PET-OMat-S (machine-learned potential) run on UIrSn2 in Immm finished: energy of formation = -0.18 eV/atom
rev-vdW-DF2 run on ZrS₂ in P6₃mc finished: volume = 22.7 Å³/atom
HSE06 hybrid DFT run on Na₂SiMoN₄ in I4̄, (001) biaxial strain, ε = +3% finished: strain normal to the (001) plane = -3.086 %
DFT (PBEsol) run on Ca4FeNi2C5 in C2/m, -3% biaxial strain in the (001) plane (remark: not the ground state) finished: density of states within about 0.4 eV of the Fermi level = 0.463 states/eV per atom, spin polarisation near the Fermi level = -42.45 %, largest spin moment on one atom = 1.240 μB, mean in-plane stress, positive in tension = -3.614 GPa
TPSS run on Sr₄Ti₄O₁₁ in Amm2 finished: density of states within about 0.4 eV of the Fermi level = 0.261 states/eV per atom, spin polarisation near the Fermi level = 26.04 %, largest spin moment on one atom = 0.380 μB
WC run on Fe₂PtPdNi₄ in Pmm2 (remark: doubtful: it includes the strain energy of another functional's geometry) finished: energy of formation = -0.09 eV/atom
AM05 run on WCoNi₆ in P4/mmm finished: density of states within about 0.2 eV of the Fermi level = 1.351 states/eV per atom, spin polarisation near the Fermi level = -68.46 %, largest spin moment on one atom = 1.771 μB
DFT (PBEsol) run on Al4NP2Sb in P3m1 finished: energy of formation = -0.35 eV/atom